Relaxed structures from a DFT study of these cases:
- C on O's site with added H near the interface of amorphous HfO2 on amorphous InGa3Zn2O8
- C on O's site near the interface of amorphous HfO2 on amorphous InGa3Zn2O8

They can include metastable forms and reference structures, such as a clean host or a free molecule. Learned potentials proposed many of the starting structures, and made any amorphous part.

A periodic cell (CGa30Hf40In10O159Zn20, charge +4), relaxed in r2SCAN:
260
Lattice="11 0 0 0 11 0 0 0 25.96" pbc="T T T"
O 6.322 8.424 0.008
Ga 0.862 4.921 0.223
O 0.613 1.439 0.469
Ga 1.825 9.405 0.564
O 4.36 10.993 0.648
O 4.519 5.768 0.743
O 0.609 8.047 0.779
O 3.463 8.501 0.915
Zn 4.823 1.893 0.975
O 10.272 5.872 0.974
In 9.662 2.477 1.057
O 7.724 9.973 1.362
O 1.839 5.613 1.695
O 7.243 5.914 1.728
Zn 7.297 0.868 1.774
Zn 7.151 7.998 1.788
In 9.812 9.883 1.875
O 1.025 10.401 1.944
Zn 5.756 4.622 2.049
O 3.216 2.021 2.141
Ga 4.556 9.809 2.1
Ga 1.429 1.362 2.18
O 6.225 2.663 2.159
Ga 0.458 6.859 2.298
Zn 2.724 3.898 2.409
In 3.446 6.862 2.443
O 9.165 7.843 2.36
O 9.363 0.92 2.481
O 0.827 3.181 2.548
O 8.884 3.704 2.567
Ga 8.941 5.569 2.575
O 5.303 8.118 2.803
O 5.815 0.092 3.026
O 1.658 7.922 3.213
O 4.216 4.869 3.307
O 3.374 10.212 3.462
O 10.616 5.808 3.599
Zn 4.104 1.065 3.694
Zn 7.513 2.914 3.662
Ga 1.53 9.738 3.733
Ga 0.407 4.199 4.048
O 1.205 0.78 4.074
O 10.3 9.732 4.087
O 8.177 6.095 4.31
In 10.109 0.886 4.512
In 9.102 7.979 4.503
Ga 6.778 10.653 4.51
O 3.612 7.024 4.708
Ga 5.503 7.866 4.654
O 7.127 8.879 4.726
O 8.04 1.013 4.96
O 1.929 4.719 5.044
O 10.393 3.003 5.051
Ga 3.777 5.166 5.105
O 6.638 3.607 5.194
O 3.705 2.041 5.251
Ga 7.305 5.236 5.634
O 1.691 9.433 5.623
O 5.797 6.314 5.673
O 5.908 0.248 6.028
In 1.974 1.198 6.023
Ga 2.788 8.06 5.999
Zn 5.072 2.899 6.223
O 4.584 8.74 6.289
O 9.892 7.853 6.422
O 10.874 0.419 6.62
Zn 0.003 9.404 6.588
Ga 7.477 1.137 6.774
Ga 10.548 3.293 6.842
O 3.964 4.564 6.935
Zn 1.781 5.175 6.983
Ga 4.768 10.379 7.141
O 1.278 2.751 7.288
O 10.873 5.03 7.291
O 8.159 5.235 7.316
Zn 5.512 7.298 7.313
O 3.092 0.066 7.448
Ga 9.652 6.406 7.498
O 2.213 7.109 7.474
O 6.343 2.341 7.615
O 9.182 2.31 7.634
O 8.338 10.801 7.798
O 7.242 7.795 8.063
Ga 9.969 0.592 8.303
O 0.375 9.787 8.632
In 7.785 3.573 8.658
O 5.752 10.407 8.7
Ga 7.446 9.465 8.802
Ga 4.328 4.674 8.88
O 4.652 6.665 8.917
Ga 2.18 10.314 8.875
Zn 1.89 2.603 9.031
O 10.112 6.895 9.233
Zn 5.489 1.482 9.264
O 3.912 2.86 9.304
Ga 2.769 7.257 9.296
O 3.404 9.075 9.486
O 6.166 4.644 9.617
O 2.681 5.387 9.699
In 6.629 6.705 9.772
O 1.919 0.751 9.939
Ga 10.69 8.615 9.94
O 7.205 2.022 10.088
O 8.903 9.28 10.065
O 9.94 1.022 10.154
O 8.945 4.062 10.491
Ga 9.643 5.798 10.648
O 1.323 7.749 10.561
O 6.405 8.724 10.557
Ga 4.822 9.768 10.602
O 1.308 3.123 10.803
O 4.854 0.589 10.907
Ga 8.294 0.929 11.08
O 8.162 6.728 11.189
Zn 0.574 0.335 11.251
In 3.322 1.931 11.255
Ga 2.023 4.827 11.324
Zn 7.222 3.523 11.488
O 0.083 5.239 11.642
Ga 7.996 8.678 11.636
O -0.001 9.526 11.819
In 10.425 3.071 11.912
O 3.535 3.801 12.203
C 6.116 5.026 12.283
O 4.417 9.14 12.335
O 7.986 10.575 12.289
O 5.573 6.003 12.41
Ga 1.067 8.008 12.426
O 7.911 2.091 12.595
O 2.468 0.692 12.695
O 2.139 6.148 12.836
O 10.768 1.218 12.883
O 10.55 7.339 13.329
Zn 9.94 10.315 13.329
O 7.646 8.185 13.37
Zn 5.839 8.673 13.474
Zn 3.281 10.112 13.458
O 1.115 3.435 13.58
O 9.613 4.141 13.631
Hf 0.146 5.456 13.779
Ga 2.837 3.979 13.923
O 2.045 8.557 13.993
Hf 7.319 0.845 14.13
Hf 1.396 1.343 14.265
O 4.151 5.113 14.597
Zn 8.94 7.467 14.59
Hf 3.156 6.943 14.693
O 5.608 1.887 14.85
O 0.254 10.622 14.932
O 8.697 10.615 14.878
O 7.093 4.707 14.99
O 4.931 7.812 14.965
O 5.946 10.383 15.079
O 2.944 2.699 15.323
O 1.6 5.595 15.274
O 2.852 10.905 15.273
O 8.413 2.1 15.362
Hf 5.441 3.817 15.372
O 9.971 5.899 15.486
Hf 8.893 4.1 15.594
O 0.466 1.866 15.986
Hf 9.786 0.782 16.176
O 7.946 7.771 16.242
Hf 1.374 9.406 16.167
Hf 4.594 0.542 16.268
Hf 6.152 8.715 16.446
O 2.589 7.695 16.535
O 10.86 8.057 16.702
O 10.85 4.045 16.941
Hf 0.54 6.099 16.993
Hf 1.75 2.969 17.169
O 5.391 4.091 17.265
O 4.641 9.786 17.4
O 8.277 4.44 17.503
O 5.938 1.183 17.646
O 10.042 10.372 17.585
O 5.425 7.228 17.662
O 3.437 1.814 17.785
Hf 9.06 8.514 17.842
O 2.032 10.155 17.82
O 9.413 1.849 17.924
O 2.056 4.844 17.957
O 7.324 9.671 17.956
Hf 6.771 5.678 18.128
Hf 3.556 8.092 18.435
O 0.991 1.837 18.662
Hf 9.964 3.689 18.84
O 10.644 5.799 18.816
O 8.122 6.943 18.842
Hf 5.206 2.8 18.905
O 1.611 7.575 19.01
Hf 2.628 0.518 19.336
Hf 10.113 0.51 19.31
Hf 6.515 0.061 19.351
O 6.038 4.73 19.647
O 3.769 6.431 19.645
O 10.086 8.421 19.592
O 6.908 2.127 19.834
Hf 1.734 5.671 19.905
O 4.61 0.958 19.962
O 3.385 9.467 19.985
O 8.701 4.564 20.11
O 0.797 10.767 20.172
O 8.412 10.841 20.156
O 0.609 3.99 20.282
O 9.826 2.157 20.501
O 4.088 3.449 20.459
Hf 9.438 6.487 20.486
Hf 0.869 8.778 20.576
O 6.175 9.819 20.971
O 2.314 1.641 21.137
Hf 4.666 5.342 21.27
O 0.376 6.789 21.278
Hf 7.584 3.336 21.356
O 8.096 7.709 21.392
Hf 0.536 2.411 21.565
O 2.596 5.592 21.739
Hf 4.37 9.082 21.864
Hf 8.128 9.652 21.878
O 5.279 7.215 22.004
O 10.29 9.515 21.956
Hf 4.147 2.053 22.069
O 6.581 4.925 22.096
O 2.305 8.446 22.084
O 9.096 5.614 22.394
O 6.182 2.189 22.495
O 4.181 10.998 22.512
O 4.191 4.019 22.937
O 8.658 2.865 22.994
Hf 7.237 6.691 22.973
Hf 1.641 6.785 23.104
O 0.476 3.553 23.172
O 0.41 1.011 23.261
O 7.232 8.729 23.535
O 8.696 10.799 23.519
Hf 10.69 10.208 23.78
Hf 9.625 4.444 23.947
O 3.162 1.762 24.04
O 0.346 8.246 23.959
O 4.271 8.956 24.01
Hf 7.088 2.215 24.416
O 3.129 6.397 24.397
O 0.325 5.835 24.528
O 5.82 6.003 24.505
O 6.069 0.334 24.637
Hf 3.929 10.894 24.564
Hf 1.261 2.227 24.715
O 8.558 6.478 24.678
Hf 4.142 4.526 24.841
O 1.903 10.377 24.976
O 8.062 3.89 25.187
Hf 7.511 10.016 25.191
O 5.426 3.033 25.402
Hf 10.213 7.413 25.412
Hf 4.663 7.509 25.372
O 9.624 9.445 25.527
O 10.687 3.548 25.564
O 2.342 3.864 25.561
Zn 7.237 5.5 25.832
O 8.168 1.244 25.898

A periodic cell (CGa30Hf40In10O159Zn20, charge +4), relaxed in r2SCAN:
260
Lattice="11 0 0 0 11 0 0 0 25.96" pbc="T T T"
O 6.314 8.408 0.016
Ga 0.866 4.846 0.242
O 0.617 1.322 0.357
Ga 1.83 9.356 0.554
O 4.517 5.744 0.738
O 4.296 10.996 0.658
O 0.624 7.992 0.783
O 3.473 8.472 0.923
Zn 4.774 1.898 0.998
O 10.277 5.831 0.966
In 9.71 2.455 1.086
O 7.705 9.965 1.356
O 1.844 5.511 1.724
O 7.206 5.9 1.724
Zn 7.281 0.864 1.75
Zn 7.116 7.988 1.795
In 9.798 9.854 1.845
O 1.03 10.364 1.928
Ga 1.403 1.31 2.103
Zn 5.738 4.597 2.094
Ga 4.517 9.781 2.096
O 3.159 2.033 2.17
O 6.215 2.636 2.168
Ga 0.514 6.795 2.292
O 9.108 7.81 2.329
O 0.595 3.049 2.357
O 9.34 0.886 2.475
Ga 8.919 5.608 2.542
In 3.468 6.78 2.476
O 8.894 3.73 2.565
Zn 2.667 3.846 2.705
O 5.248 8.08 2.852
O 5.787 0.063 3.002
O 1.705 7.88 3.194
O 4.273 4.908 3.389
O 3.356 10.184 3.474
Zn 7.551 2.892 3.64
O 10.605 5.8 3.579
Zn 4.077 1.03 3.68
Ga 1.52 9.697 3.728
Ga 0.206 4.079 3.871
O 10.326 9.684 4.029
O 1.194 0.777 4.052
O 8.193 6.085 4.306
In 10.108 0.834 4.496
In 9.096 7.975 4.477
Ga 6.771 10.652 4.478
O 1.934 4.247 4.587
Ga 5.499 7.869 4.681
O 7.131 8.886 4.696
O 8.047 0.984 4.943
O 3.489 6.897 4.874
O 10.277 2.972 5.019
O 6.701 3.562 5.188
Ga 3.501 5.046 5.166
O 3.757 1.977 5.265
Ga 7.259 5.227 5.584
O 1.663 9.4 5.614
O 5.886 6.421 5.723
O 5.934 0.226 6.023
In 1.964 1.254 5.98
Ga 2.767 8.06 6.067
Zn 5.122 2.904 6.169
O 4.577 8.734 6.318
O 9.815 7.918 6.437
O 10.859 0.396 6.599
Zn 0.013 9.403 6.629
Ga 7.491 1.132 6.752
Ga 10.549 3.364 6.773
O 4.109 4.528 6.875
Ga 4.774 10.401 7.132
O 10.673 5.129 7.23
O 1.19 2.709 7.29
O 8.02 5.244 7.323
Zn 5.577 7.326 7.347
O 3.094 0.086 7.423
Ga 9.352 6.537 7.517
O 6.349 2.318 7.613
O 9.187 2.351 7.603
O 2.134 7.402 7.685
O 8.354 10.825 7.822
Zn 1.133 5.797 8.138
O 7.367 7.744 8.116
Ga 9.98 0.668 8.266
In 7.774 3.578 8.641
O 0.422 9.819 8.656
O 5.785 10.385 8.691
Ga 4.317 4.685 8.759
Ga 7.494 9.468 8.807
Ga 2.209 10.374 8.869
Zn 1.885 2.626 8.991
O 4.638 6.702 8.954
Zn 5.506 1.53 9.238
O 10.273 6.858 9.183
O 3.881 2.921 9.289
Ga 2.9 7.432 9.418
O 6.13 4.66 9.584
O 2.527 5.463 9.575
O 3.46 9.211 9.589
In 6.613 6.69 9.824
O 1.948 0.805 9.946
Ga 10.76 8.654 9.961
O 9.952 1.044 10.136
O 7.22 2.065 10.101
O 8.964 9.246 10.059
O 8.966 4.084 10.469
O 6.452 8.736 10.543
Ga 9.667 5.808 10.624
O 1.391 7.789 10.609
Ga 4.917 9.864 10.63
O 1.285 3.184 10.755
O 4.906 0.685 10.889
Ga 8.314 0.952 11.067
Zn 0.584 0.369 11.221
In 3.337 1.993 11.235
O 8.209 6.747 11.154
Ga 2.012 4.87 11.297
Zn 7.272 3.536 11.508
O 0.1 5.297 11.635
Ga 8.039 8.693 11.632
O 0.039 9.557 11.818
In 10.442 3.09 11.911
O 3.509 3.884 12.155
C 6.208 5.04 12.324
O 7.997 10.586 12.26
O 4.527 9.239 12.36
O 5.665 6.015 12.464
Ga 1.109 8.051 12.464
O 7.967 2.095 12.596
O 2.547 0.757 12.701
O 2.162 6.178 12.827
O 10.818 1.233 12.867
Zn 9.982 10.342 13.324
O 10.596 7.389 13.361
O 7.701 8.184 13.356
Zn 5.915 8.741 13.531
Zn 3.346 10.167 13.469
O 1.114 3.462 13.559
O 9.605 4.183 13.588
Hf 0.151 5.484 13.775
Ga 2.821 4.064 13.898
O 2.113 8.598 13.992
Hf 7.351 0.856 14.132
Hf 1.443 1.371 14.257
O 4.174 5.146 14.575
Zn 8.995 7.52 14.608
Hf 3.197 6.97 14.705
O 5.627 1.856 14.859
O 7.044 4.629 14.927
O 0.3 10.638 14.917
O 8.739 10.627 14.858
O 4.974 7.821 14.97
O 6.004 10.361 15.098
O 8.457 2.103 15.349
O 2.981 2.779 15.3
O 1.619 5.612 15.253
O 2.89 10.942 15.275
Hf 5.376 3.779 15.386
Hf 8.857 4.118 15.55
O 9.977 5.894 15.476
O 0.517 1.87 15.982
Hf 9.831 0.792 16.169
O 7.979 7.776 16.24
Hf 1.396 9.413 16.168
Hf 4.64 0.507 16.297
O 2.62 7.706 16.535
Hf 6.182 8.689 16.481
O 10.887 8.053 16.686
O 10.875 4.041 16.933
Hf 0.554 6.085 16.99
Hf 1.78 2.974 17.175
O 5.406 4.08 17.274
O 4.67 9.768 17.421
O 8.277 4.446 17.46
O 10.074 10.368 17.568
O 5.976 1.171 17.657
O 5.445 7.201 17.673
O 3.469 1.806 17.766
Hf 9.092 8.508 17.85
O 2.058 10.16 17.811
O 9.436 1.841 17.913
O 2.076 4.857 17.946
O 7.354 9.659 17.971
Hf 6.786 5.659 18.157
Hf 3.565 8.074 18.456
O 1.022 1.83 18.656
Hf 9.973 3.685 18.822
O 10.645 5.801 18.801
O 8.133 6.944 18.841
Hf 5.228 2.784 18.918
O 1.62 7.572 19.011
Hf 2.647 0.51 19.335
Hf 10.126 0.5 19.306
Hf 6.539 0.048 19.372
O 10.101 8.417 19.597
O 6.036 4.711 19.661
O 3.773 6.417 19.655
O 6.929 2.113 19.847
Hf 1.74 5.669 19.91
O 4.63 0.939 19.955
O 3.393 9.454 19.99
O 8.686 4.556 20.07
O 0.614 3.981 20.247
O 0.81 10.756 20.159
O 8.439 10.828 20.169
O 9.835 2.154 20.482
O 4.098 3.425 20.464
Hf 9.445 6.468 20.484
Hf 0.879 8.772 20.599
O 6.197 9.802 20.98
O 2.334 1.627 21.126
Hf 4.668 5.313 21.287
O 0.38 6.769 21.271
Hf 7.606 3.325 21.372
O 8.12 7.69 21.404
Hf 0.549 2.395 21.541
O 2.594 5.564 21.741
Hf 4.383 9.058 21.873
Hf 8.155 9.633 21.894
O 5.295 7.191 21.994
O 10.32 9.499 21.966
Hf 4.16 2.03 22.082
O 6.582 4.899 22.105
O 2.314 8.415 22.09
O 9.09 5.562 22.371
O 6.193 2.17 22.497
O 4.195 10.974 22.509
O 4.195 3.996 22.947
O 8.665 2.829 23.004
Hf 7.238 6.669 22.974
O 0.467 3.54 23.133
Hf 1.635 6.75 23.116
O 0.43 0.979 23.213
O 7.242 8.707 23.539
O 8.723 10.765 23.536
Hf 10.726 10.183 23.802
O 3.163 1.721 24.026
Hf 9.619 4.423 23.952
O 0.333 8.202 23.956
O 4.293 8.929 24.005
Hf 7.084 2.198 24.432
O 3.128 6.381 24.397
O 0.325 5.796 24.535
O 5.82 5.992 24.498
Hf 3.925 10.862 24.565
O 6.064 0.306 24.656
Hf 1.255 2.21 24.668
O 8.563 6.445 24.666
Hf 4.136 4.505 24.86
O 1.906 10.281 24.936
O 8.038 3.884 25.172
Hf 7.516 9.998 25.194
O 5.411 3.004 25.413
Hf 10.215 7.37 25.421
Hf 4.66 7.484 25.379
O 10.681 3.498 25.536
O 2.33 3.834 25.505
O 9.64 9.414 25.547
Zn 7.217 5.482 25.834
O 8.176 1.234 25.895

A periodic cell (CGa30Hf40In10O159Zn20, charge +4), relaxed in r2SCAN:
260
Lattice="11 0 0 0 11 0 0 0 25.96" pbc="T T T"
O 6.355 8.342 0.004
Ga 0.888 4.827 0.226
O 0.606 1.276 0.386
Ga 1.848 9.307 0.557
O 4.543 5.711 0.722
O 4.323 10.954 0.661
O 0.667 7.917 0.751
O 10.276 5.794 0.944
O 3.498 8.432 0.923
Zn 4.783 1.864 0.991
In 9.729 2.41 1.091
O 7.697 9.928 1.357
Zn 7.282 0.827 1.744
O 1.85 5.473 1.718
O 7.222 5.856 1.683
Zn 7.12 7.943 1.809
In 9.788 9.817 1.861
O 1.021 10.3 1.921
Ga 1.402 1.258 2.125
Zn 5.758 4.55 2.081
Ga 4.529 9.736 2.104
O 3.161 1.983 2.161
O 6.229 2.587 2.151
Ga 0.518 6.75 2.285
O 9.119 7.77 2.313
O 0.608 3.006 2.371
O 9.336 0.843 2.486
O 8.896 3.684 2.549
Ga 8.92 5.557 2.521
In 3.479 6.735 2.475
Zn 2.662 3.798 2.7
O 5.261 8.034 2.86
O 5.785 0.016 2.999
O 1.706 7.829 3.188
O 4.281 4.857 3.369
O 3.349 10.132 3.466
Zn 7.575 2.817 3.627
O 10.597 5.758 3.566
Zn 4.078 0.977 3.671
Ga 1.509 9.642 3.718
Ga 0.205 4.037 3.88
O 1.179 0.714 4.038
O 10.328 9.618 4.028
O 8.163 6.035 4.259
In 10.097 0.772 4.507
In 9.107 7.901 4.478
Ga 6.768 10.588 4.47
O 1.933 4.24 4.578
Ga 5.509 7.816 4.7
O 7.143 8.828 4.69
O 8.035 0.918 4.941
O 3.506 6.855 4.853
O 10.261 2.919 5.004
O 6.664 3.501 5.126
Ga 3.518 5 5.152
O 3.721 1.909 5.252
Ga 7.24 5.154 5.531
O 1.669 9.36 5.603
O 5.897 6.37 5.729
O 5.905 0.159 6.001
In 1.951 1.141 5.973
Ga 2.798 8.029 6.045
Zn 5.111 2.82 6.13
O 4.61 8.635 6.353
O 9.762 7.856 6.463
O 10.84 0.293 6.574
Zn 0.022 9.297 6.638
Ga 7.474 1.037 6.752
Ga 10.511 3.311 6.766
O 4.135 4.457 6.84
Ga 4.774 10.315 7.131
O 1.153 2.621 7.243
O 10.522 5.074 7.228
O 7.934 5.18 7.277
O 3.088 0.003 7.434
Zn 5.638 7.175 7.414
O 6.336 2.255 7.572
O 9.147 2.256 7.556
Ga 9.16 6.557 7.603
O 2.095 7.412 7.645
O 8.324 10.705 7.808
Zn 1.013 5.847 7.951
Ga 9.942 0.571 8.217
O 7.379 7.587 8.279
In 7.767 3.54 8.578
Ga 4.277 4.573 8.73
O 0.434 9.761 8.659
O 5.786 10.326 8.673
Zn 1.845 2.387 8.93
O 4.578 6.547 8.95
Ga 7.479 9.367 8.87
Ga 2.232 10.248 8.883
Zn 5.528 1.417 9.174
O 3.818 2.796 9.204
O 10.257 6.844 9.182
O 2.351 5.373 9.378
Ga 2.853 7.332 9.384
O 6.115 4.527 9.637
O 3.509 9.093 9.554
O 2.041 0.658 10.018
O 7.225 2.006 10.035
Ga 10.772 8.618 9.989
O 9.924 0.945 10.057
In 6.42 6.598 10.137
O 8.991 9.223 10.11
O 8.976 4.098 10.423
O 0.998 2.938 10.622
Ga 9.658 5.817 10.636
O 1.401 7.776 10.625
O 6.48 8.783 10.578
Ga 4.892 9.823 10.667
O 4.964 0.651 10.873
Ga 1.707 4.578 10.931
Ga 8.322 0.936 11.02
Zn 0.51 0.417 11.14
In 3.397 1.946 11.188
O 8.226 6.746 11.23
Zn 7.171 3.565 11.302
O 3.384 4.062 11.635
O 0.138 5.285 11.648
Ga 8.064 8.736 11.69
O 0.091 9.59 11.863
In 10.251 3.095 12.037
O 5.381 6.455 11.983
O 8.021 10.65 12.29
O 4.456 9.246 12.381
O 8.126 2.195 12.501
Ga 3.952 5.512 12.51
Ga 1.186 8.128 12.505
O 10.896 1.249 12.843
C 6.9 4.955 12.773
O 2.832 0.986 12.893
O 2.357 6.451 12.913
Zn 5.776 8.059 13.17
O 10.721 7.332 13.357
O 7.69 8.219 13.4
Zn 10.069 10.42 13.371
O 1.188 3.534 13.454
Zn 3.476 10.263 13.588
O 9.672 4.271 13.752
Hf 0.381 5.437 13.821
O 7.111 5.354 13.813
Hf 7.394 0.948 14.102
O 2.102 8.699 14.144
Hf 1.493 1.695 14.174
O 4.324 5.32 14.331
Zn 9.08 7.512 14.556
O 5.711 2.085 14.765
Hf 3.178 7.07 14.843
O 8.76 10.717 14.863
O 4.971 7.952 14.958
O 0.312 10.769 14.991
O 6.053 10.589 15.188
O 8.523 2.19 15.3
Hf 4.756 3.697 15.372
O 1.699 5.686 15.39
O 2.943 10.975 15.365
O 3.029 2.783 15.487
O 10.119 5.977 15.52
Hf 9.176 4.104 15.723
O 0.515 2.051 15.952
Hf 9.867 0.859 16.167
O 8.02 7.925 16.17
Hf 1.434 9.555 16.165
Hf 4.658 0.565 16.342
Hf 6.235 8.853 16.347
O 7.576 4.817 16.516
O 2.591 7.779 16.65
O 10.909 8.157 16.739
O 10.763 4.136 17.037
Hf 0.598 6.242 17.033
Hf 1.836 2.986 17.235
O 5.071 4.106 17.217
O 4.695 9.851 17.413
O 5.416 7.348 17.597
O 10.049 10.447 17.592
O 5.986 1.264 17.699
Hf 9.069 8.569 17.833
O 3.434 1.816 17.898
O 9.463 1.959 17.938
O 2.076 10.222 17.874
O 2.048 4.832 18.024
Hf 6.641 5.801 17.98
O 7.349 9.713 17.986
Hf 3.583 8.182 18.475
O 0.952 1.942 18.731
O 8.175 6.868 18.701
Hf 5.252 2.855 18.916
O 10.78 5.786 18.898
Hf 10.317 3.64 19.026
O 1.634 7.637 19.071
Hf 10.12 0.551 19.314
Hf 6.562 0.114 19.405
Hf 2.703 0.503 19.415
O 6.014 4.775 19.513
O 3.802 6.484 19.634
O 10.06 8.392 19.599
O 8.717 4.475 19.819
O 6.971 2.168 19.873
Hf 1.788 5.731 19.95
O 4.69 0.982 20.014
O 3.479 9.538 20.015
O 0.789 10.79 20.19
O 8.465 10.861 20.206
Hf 9.433 6.414 20.413
O 4.119 3.446 20.475
O 0.749 3.988 20.451
O 9.883 2.171 20.587
Hf 0.809 8.785 20.642
O 6.235 9.801 20.987
O 2.398 1.594 21.179
Hf 4.703 5.32 21.235
O 0.359 6.775 21.315
Hf 7.75 3.343 21.371
O 8.16 7.637 21.397
Hf 0.613 2.301 21.648
O 2.663 5.63 21.759
Hf 4.416 9.063 21.889
Hf 8.164 9.602 21.899
O 6.595 4.883 21.998
O 5.332 7.189 21.99
O 10.315 9.48 21.997
Hf 4.248 2.039 22.092
O 2.322 8.443 22.07
O 9.067 5.325 22.215
O 6.274 2.183 22.495
O 4.256 10.97 22.53
O 4.238 3.997 22.936
Hf 7.231 6.624 22.933
O 8.729 2.756 23.041
Hf 1.67 6.772 23.126
O 0.542 3.482 23.2
O 0.467 0.929 23.265
O 7.261 8.66 23.528
O 8.724 10.73 23.549
Hf 10.723 10.154 23.845
Hf 9.654 4.381 23.948
O 3.204 1.707 24.047
O 0.355 8.196 23.977
O 4.306 8.904 24.012
Hf 7.13 2.16 24.432
O 3.145 6.359 24.413
O 0.348 5.772 24.512
O 5.847 5.956 24.469
O 8.628 6.364 24.548
Hf 3.947 10.842 24.578
O 6.086 0.276 24.662
Hf 1.301 2.172 24.725
Hf 4.163 4.468 24.855
O 1.927 10.265 24.958
O 8.069 3.855 25.165
Hf 7.52 9.956 25.199
O 5.441 2.977 25.407
Hf 10.224 7.331 25.419
Hf 4.681 7.447 25.381
O 10.705 3.467 25.548
O 2.361 3.803 25.529
O 9.64 9.364 25.562
Zn 7.245 5.457 25.795
O 8.21 1.19 25.899
